First-principles data

[HSE06] Hg2Al3GaSe4 (Cm) (remark: doubtful: the cells may differ in a second way, such as a distortion that only some of them made, so their differences needn't come from the stated change): calculated band-gap energy = 1.73 eV
[PET-OMat-S (machine-learned potential)] Cd5SeTe4 (R3m), biaxially strained by -3% in the (0001) plane, cell otherwise fixed: softest optical mode frequency at q = 0 (negative if unstable) = 18.26 cm-1
[optPBE-vdW] Sc4Zn3Si (R-3m): volume per atom = 18.5 Å3/atom
[LDA] GeSnO3 (R-3c): directional harmonic mean hole mass ⟨1/m_h*⟩⁻¹ = 1.261 m0
[HSE06] IrPSe (Pmn21): calculated band-gap energy = 1.55 eV
[WC] ZrAgGa2 (P4/mmm): calculated band-gap energy = 0.00 eV
[PBEsol] Ga5AlN2P4 (P3m1), +0.8% biaxial strain parallel to (11-20): strain-induced change in total energy = 1.263 meV per atom, mean in-plane normal stress in the tension-positive convention = 1.540 GPa
[PBEsol] YRuCu (Imma), -1% biaxial strain parallel to (001): softest optical mode frequency at q = 0 (negative if unstable) = 122.3 cm-1
[MS-PBEl] antiperovskite Ca3AuN, uniaxial [001] strain of -2.4%: calculated band-gap energy = 0.00 eV
[PBEsol] Ba3P2 (P-3m1): density = 4.631 g/cm³, mean nearest-neighbor separation = 3.224 Å, unit-cell parameter a = 5.401 Å, mean radius of the first coordination shell around the barium site = 3.299 Å
[LDA] V5Si (Cmmm): average DOS within approximately ±0.2 eV of the Fermi level = 1.003 states/eV per atom
[TM] InSn2Te3 (C2/m): average DOS within approximately ±0.4 eV of the Fermi level = 0.367 states/eV per atom
[PBEsol] InTaF6 (R-3): static k value = 8.8
[HSE06] Ba2PtAu (Amm2): calculated band-gap energy = 0.00 eV
[r²SCAN] Hf3TiO8 (C2/m): volume per atom = 12.0 Å3/atom
[LDA] Ga2AlAs3 (C2221): bulk elastic modulus = 74 GPa